| compound | system | method | remark | quadrupole coupling C_Q of ¹⁷O [MHz] | field-gradient asymmetry η |
|---|---|---|---|---|---|
| amorphous InGaZnO4 (a-InGaZnO4) | O atom (neighbours Zn at 1.91 Å (which has 4 O), In at 2.05 Å (5 O), In at 2.07 Å (6 O), Zn at 2.44 Å (4 O); 2.58 Å from the defect) at an O vacancy holding two H (charge 0; as two H on metals; the missing O was bonded to 2 In, 1 Ga and 1 Zn; nearest metals Ga at 2.1 Å, In at 2.2 Å, Zn at 2.3 Å, In at 2.5 Å and Zn at 3.2 Å) | r2SCAN | such values missed their lab check; a learned potential made the glass | 4.60 | 0.60 |